DFT results

When the (11-20) surface plane of MgSiN2 (magnesium silicon nitride) (P3m1) (film thickness 4.7 Å) is calculated with PBE, the IP is 5.11 eV.
We ran PBE on the (11-20) surface plane of PbSn4S3Te2 (R3m) (film thickness 4.3 Å) and found that its IP is 4.67 eV.
When the (010) surface plane of Ge2Sb2Te5 (GST) (Cm) (film thickness 6.1 Å) is calculated with PBEsol, the IP is 4.50 eV.
We ran LDA on the (001) surface plane of low cristobalite (silica) (film thickness 10.3 Å) and found that its IP is 8.17 eV. Experimentally, SiO2 (amorphous) has an ionisation energy of 9.4 eV.
When the (11-20) surface plane of wurtzite magnesium telluride (film thickness 11.4 Å) is calculated with PBE0@PBE, the IP is 6.71 eV.
We ran r²SCAN+D4 on a sheet of tetradymite-type Sb2SeTe2 (R-3m) (2 layers) and found that its IP is 4.91 eV.
When a 2D sheet of ZrSe2 (zirconium diselenide) is calculated with PW91, the IP is 5.57 eV.
When a 2D sheet of WS3 (tungsten trisulfide) (P4/ncc) (thickness of 2 layers) is calculated with rev-vdW-DF2, the IP is 5.93 eV.
When the (110) surface plane of ordered Mg0.5Cd0.5Se (I-42d) (film thickness 10.6 Å) is calculated with PBE+D3(BJ), the IP is 6.01 eV.
When the (10-10) surface plane of Sc2InN3 (P-3m1) (film thickness 8.4 Å) is calculated with PBE, the IP is 3.71 eV.
We ran HSE06@PBE on a sheet of LaBiO2I2 (P4mm) (3 layers) (remark: doubtful) and found that its IP is 6.97 eV.
We ran LAK on the (010) surface of SiGeO4 (Cmmm) (9.3 Å film) and found that its IP is 7.92 eV.